First-principles data

the gas-phase reaction WCl5(PMe3) → WCl5 + PMe3 was studied in ωB97M-V//PBE0-D3(BJ) (remark: this method missed its lab check; spin-orbit coupling is treated only roughly), where its bond dissociation enthalpy at 298 K equals 144.5 kJ mol⁻¹, its reaction Gibbs energy, Δ_rG, at T = 298 K and p = 1 bar equals 95 kJ mol⁻¹, its reaction Gibbs energy, Δ_rG, at T = 500 K and p = 1 bar equals 61 kJ mol⁻¹ and its reaction Gibbs energy, Δ_rG, at T = 700 K and p = 1 bar equals 28 kJ mol⁻¹.